First-principles data

MoSeTe, nanosheet
functional: HSE06@PBE
remark: doubtful
electron affinity: 3.75 eV

Zr2Se3S, sheet, +3% biaxial strain in its plane
functional: DFT (PBEsol)
remark: doubtful
electron affinity: 5.20 eV

ZrSnS2Se2, nanosheet
functional: r2SCAN meta-GGA
electron affinity: 6.20 eV

CdI2 (cadmium iodide), nanosheet
functional: DFT (PBE)
electron affinity: 3.94 eV

ZrPtS2Se2, sheet, +3.2% biaxial strain in its plane
functional: HSE06@PBE
remark: doubtful
electron affinity: 5.07 eV

PtZrTiS6, nanosheet
functional: PBE+SOC
electron affinity: 5.27 eV

WSe2 (tungsten diselenide), nanosheet
functional: r2SCAN meta-GGA
electron affinity: 3.70 eV

In4AlGaSe6, nanosheet
functional: HSE06@PBE
remark: doubtful
electron affinity: 3.87 eV

As2Te3 (arsenic tritelluride), nanosheet
functional: PBEsol+D3(BJ)
electron affinity: 4.14 eV

CdSb2SnS6, sheet
functional: HSE06 hybrid DFT
electron affinity: 4.46 eV

GeInSbTe4, sheet, on the lattice of GeBiSbTe4
functional: DFT (PBEsol)
remark: doubtful
electron affinity: 4.87 eV

SnMgO2, sheet, +2% biaxial strain in its plane
functional: DFT-LDA
remark: doubtful: it relaxed to a cell whose proportions differ from the given one's by over 8%
electron affinity: 2.98 eV